Compound; Symmetry; Functional; Formation enthalpy [eV per atom]
La4PdGe; Pmmn; r2SCAN meta-GGA; -0.6